First-principles data

formula	space group	case	method	Sb isomer shift relative to InSb [mm/s]	quadrupole coupling eQV_zz at the Sb site [mm/s]	electric field gradient Vzz at Sb [×10²¹ V/m²]	Sb-site field-gradient asymmetry parameter
Ba3Ca2Sb3	P63/mcm	121Sb Mössbauer spectrum	r²SCAN+rVV10	1.06	5.71	-13.0	0.45
double perovskite Sr2DySbO6	-	antimony-121 Mössbauer spectra	r2SCAN	8.38	-0.36	0.82	0.90
Sn5SbTe4	I4/mmm	121Sb Mössbauer spectrum	r²SCAN+rVV10	-1.03	4.47	-10.2	0.00
Ag3NiSb3S8	No. 166	antimony-121 Mössbauer spectra	r2SCAN	-5.79	-2.33	5.30	0.51
La2Au2Sb	P4/mbm	121Sb Mössbauer spectrum	r²SCAN+rVV10	-0.08	11.28	-25.7	0.00
Hf3Pt4Bi2Sb2	No. 121	antimony-121 Mössbauer spectra	r2SCAN	1.77	4.23	-9.66	0.09
AuSb2Te	No. 166	antimony-121 Mössbauer spectra	r²SCAN+rVV10	-3.09	-3.40	7.76	0.00
NiSbAs	No. 10	antimony-121 Mössbauer spectra	r2SCAN	-0.71	-5.29	12.1	0.83